Calculated properties

- Y–O bond cleavage by F⁻ in the yttrium silicate cluster model Y(OH)$_{2}$(H$_{2}$O)-OSi(OH)$_{3}$ in aqueous solution, 1 M etchant, 3 more waters treated explicitly, bond from the metal to the incoming group forms first: ωB97M-V/C-PCM//B3LYP-D4 (remark: this method missed its lab check; in ωB97M-V/SMD it lies below a neighboring minimum, so is no barrier from that side; the vibrations don't confirm a saddle; includes the metal's uptake of water; the metal may hold too few waters; forms with a further bridge, which can be much lower, were left out) ΔG(TS3, Y–O cleavage) vs. separated reactants at 25 °C -71.0 kJ mol⁻¹